Simulation summary

Compound & System & Theory & Remark & Result \\
\hline
(101)-oriented alpha-cristobalite SiO2 with a silanol number of 4.9 OH/nm2 (all single silanols) & reaction O-Ta(NMe2)4* + H2S → O-Ta(NMe2)3(SH)* + HNMe2 (co-reactant's ligand exchange; following O-H* + Ta(NMe2)5 → O-Ta(NMe2)4* + HNMe2; the grafted Ta is bonded to one O of the surface), simulation cell of area 1.63 nm² & HSE06-D3(BJ)//r2SCAN+rVV10 & - & calculated thin-slab Eg including surface states prior to reaction 4.72 eV; highest occupied level of the slab relative to the vacuum level before the reaction -5.68 eV; slab ε_LUMO referenced to the vacuum level (before reaction) -0.96 eV; calculated transition-state bandgap of the thin slab with surface states included 4.67 eV; calculated thin-slab band gap including surface states after the reaction and removal of any gaseous product 4.62 eV; post-reaction HOMO level of the slab relative to E_vac (any gaseous by-product removed) -6.03 eV \\
Si(110) with a single hydrogen atom chemisorbed on each first-layer silicon atom & etch step (*Si)(*SiH)2Si• + F2(g) → (*Si)(*SiH)2SiF + F(g) (the dangling bond taking F from F2), in-plane cell area of 1.25 nm² & r2SCAN+rVV10 & its k-points omit Γ, so the gap may be too wide & calculated Eg of the thin slab before reaction, surface states included 1.21 eV \\
Ge(110) with a single hydrogen atom chemisorbed on each first-layer germanium atom & etch step (*Ge)(*GeH)GeCl2 + HCl(g) → (*GeH)GeCl3 + *GeH (HCl breaking the Ge-Ge back bond; once the site has reacted with 1 HCl), in-plane cell area of 1.36 nm² & r2SCAN+rVV10 & its k-points omit Γ, so the gap may be too wide; the group breaks off before the etchant binds & calculated transition-state bandgap of the thin slab with surface states 0.48 eV \\